First-principles data

NbWMo4 [P-1]
functional: r2SCAN+SOC
cell volume per atom: 16.0 A^3/atom

MgZn₂O₃ [Immm]
functional: MACE-MPA-0 (machine-learned potential)
cell volume per atom: 10.0 A^3/atom

TiSi2C3 [P3m1]
functional: r2SCAN meta-GGA
cell volume per atom: 11.2 A^3/atom

Sr₃NbSn₂O₉ [P3̄m1]
functional: HISS
cell volume per atom: 13.1 A^3/atom